Simulation summary

K5GdO4 [Pmmn] (compare: mixture) was studied in BEEF-vdW, where its E_f (BEEF-vdW) equals -1.747 eV/atom, its standard deviation σ_BEEF of the formation energy E_f equals 0.250 eV/atom, its ensemble error estimate for the energy with respect to the mixture of competing phases equals 31 meV/atom and its share of ensemble functionals that energetically favor it over the mixture of competing phases equals 56 %. PbTi2SnO6 [P-1] (compare: mixture) was studied in BEEF-vdW, where its E_f (BEEF-vdW) equals -2.350 eV/atom, its standard deviation σ_BEEF of the formation energy E_f equals 0.232 eV/atom, its ensemble error estimate for the energy with respect to the mixture of competing phases equals 31 meV/atom and its share of ensemble functionals that energetically favor it over the mixture of competing phases equals 92 %. Within BEEF-vdW, TcPt3B [P-3m1] (compare: mixture) is found to have an E_f (BEEF-vdW) of -0.170 eV/atom, a standard deviation σ_BEEF of the formation energy E_f of 0.031 eV/atom, an ensemble error estimate for the energy with respect to the mixture of competing phases of 44 meV/atom and a share of ensemble functionals that energetically favor it over the mixture of competing phases of 12 %.